Calculated properties

ZrNbO4 (zirconium niobium oxide) [Cmmm, no. 65] by DFT-r2SCAN -> average QTAIM charge of Zr 2.69 e, average QTAIM charge of Nb 2.56 e, average QTAIM charge of O -1.31 e
Ba-Ag-Zn-In compound Ba2Ag4ZnIn3 [P-4m2, no. 115] by DFT-r2SCAN -> lightness in the CIE L*a*b* color space 86, a* -4, CIE b* 5, chroma (C*ab) 7
Y-Pd-Ga compound Y2Pd2Ga [Immm, no. 71] by DFT-r2SCAN -> elastic modulus c11 163 GPa, elastic modulus c12 84.5 GPa, elastic modulus c13 76.8 GPa, elastic modulus c22 163 GPa, elastic modulus c23 63.0 GPa, elastic modulus c33 148 GPa
Cs2TlPdF6 [Fm-3m] by DFT-r2SCAN -> μ_Pd 0.68 μ_B
chalcopyrite ZnSnAs2 [I-42d, no. 122] by r²SCAN+rVV10 -> B/G ratio 1.82, longitudinal elastic wave velocity (vl) 4.50 km s⁻¹, transverse sound velocity 2.53 km s⁻¹, mean sound speed 2.82 km s⁻¹, Debye temperature θD 287 K, minimum phonon thermal conductivity 0.62 W m⁻¹ K⁻¹ [experiment: transverse speed of sound = 2.49 km/s, Debye temperature = 271 K (chalcopyrite)]
Tl2UBr2Cl4 [C2/m, no. 12] by DFT-HSE06 -> theoretical minimum direct band gap 3.18 eV
Ti-Ta-Al compound Ti4TaAl3 [P4/mmm, no. 123] by DFT-r2SCAN -> total DOS at the Fermi energy calculated with SOC 0.70 per eV per atom, atomisation energy per atom including spin-orbit effects 4.95 eV per atom
BaSr2As (barium strontium arsenide) [R3m, no. 160] by r²SCAN+rVV10 -> average QTAIM charge of Sr 1.30 e, average QTAIM charge of As -2.12 e
Co3RhTe8 [C2/m] by r²SCAN+rVV10 -> real part of the relative permittivity at 633 nm 3.0, ε2 at 633 nm 21
RbTiSnCl6 (rubidium titanium tin chloride) [C2, no. 5] by r²SCAN+U+rVV10 -> ΔE_hull 49 meV atom⁻¹, crystallographic density Dx 2.82 g/cm³, SOC-corrected formation energy -1.710 eV per atom
Pa3P4 (protactinium phosphide) [I-43d, no. 220] by DFT-r2SCAN (remark: metallic, and in good metals electrons carry most of the heat) -> B/G ratio 2.03, longitudinal elastic wave velocity (vl) 4.82 km s⁻¹, transverse sound velocity 2.63 km s⁻¹, mean sound speed 2.93 km s⁻¹, Debye temperature θD 319 K, minimum phonon thermal conductivity 0.75 W m⁻¹ K⁻¹
Sr-Ga-Al-Sn compound Sr5Ga2Al3Sn [P-6m2, no. 187] by DFT-r2SCAN -> ε″ (interband, 3 eV) 13, ε″ (interband, 5 eV) 5.7
ordered ScAs0.25P0.75 [Cmmm, no. 65] by DFT-r2SCAN (remark: metallic, and in good metals electrons carry most of the heat) -> electronic thermal conductivity κe at 300 K estimated using the Wiedemann-Franz law 40 W m⁻¹ K⁻¹, B/G ratio 1.48, longitudinal elastic wave velocity (vl) 7.10 km s⁻¹, transverse sound velocity 4.23 km s⁻¹, mean sound speed 4.69 km s⁻¹, Debye temperature θD 521 K, minimum phonon thermal conductivity 1.2 W m⁻¹ K⁻¹
CmPdCuSi2 [I-4m2] by DFT-r2SCAN -> principal component of the electric field gradient at the palladium site -1.63 ×10²¹ V/m², Pd-site field-gradient asymmetry parameter 0.07, magnitude of CQ(Pd) 26.0 MHz, highest-frequency Pd NQR line 7.80 MHz, principal component of the electric field gradient at the copper site -0.15 ×10²¹ V/m², Cu-site field-gradient asymmetry parameter 0.26
Y2GeMoO8 [I-4, no. 82] by DFT-r2SCAN -> m* of holes parallel to the (001) plane 4.2 m_0, c-axis hole effective mass 13 m_0
Sm2SiO4Te [P21/c, no. 14] by DFT-r2SCAN -> average electron effective mass 2.20 m_0
BaAuScSe3 (barium gold scandium selenide) [Cmcm, no. 63] by r²SCAN + spin-orbit coupling -> magnitude of the valence-band spin splitting 0.00 meV, valence-band linear Rashba/Dresselhaus spin-splitting coefficient 0.00 eV Å, SOC-induced conduction-band spin splitting 0.00 meV, spin-splitting parameter α of the conduction band 0.00 eV Å
RbAgMnBr6 [P312] by r²SCAN+U+rVV10 shifted to the HSE06 gap -> theoretical offset of the absorption onset above the band gap 0.18 eV, energy at which direct absorption first reaches 10 per micrometre 0.79 eV, α_dir(589 nm) 15 per μm, ideal solar cell efficiency for a 0.5 μm thick absorber with direct absorption only 12.9 %
Y2CoNi3As4 (yttrium cobalt nickel arsenide) [P-4m2, no. 115] by DFT-r2SCAN -> n(Y 4d) per atom summed over filled states 2.2, centre of gravity of the occupied Y 4d states with respect to the Fermi energy -3.26 eV, n(Co 3d) per atom summed over filled states 7.8, centre of gravity of the occupied Co 3d states with respect to the Fermi energy -2.27 eV, n(Ni 3d) per atom summed over filled states 8.9, centre of gravity of the occupied Ni 3d states with respect to the Fermi energy -2.48 eV
Zr12TiIn3 [P4/mmm] by DFT-r2SCAN -> ε″ (interband, 3 eV) 14, ε″ (interband, 5 eV) 6.2
Fe2HfSb (iron hafnium antimonide) [Fm-3m, no. 225] by DFT-r2SCAN -> average QTAIM charge of Fe -0.41 e, average QTAIM charge of Hf 1.31 e, average QTAIM charge of Sb -0.48 e
Ca10(CO3)(PO4)6 [P1] by DFT-r2SCAN -> average QTAIM charge of Ca 1.66 e, average QTAIM charge of C 2.37 e, average QTAIM charge of P 3.86 e, average QTAIM charge of O -1.56 e
Y-Mn-Al compound YMn6Al6 [Imm2, no. 44] by DFT-r2SCAN -> principal component of the electric field gradient at the yttrium site -2.24 ×10²¹ V/m², Y-site field-gradient asymmetry parameter 0.18
Ca-Cu-Al compound Ca4CuAl3 [Pmm2, no. 25] by DFT-r2SCAN -> plasma frequency ωp 3.69 eV, rms band velocity at the Fermi level 4.98 ×10⁵ m/s, ρ0λ product 19.7 ×10⁻¹⁶ Ω m², ħω_p,min 1.29 eV, maximum plasma frequency 4.96 eV, best-axis ρλ 12.3 ×10⁻¹⁶ Ω m²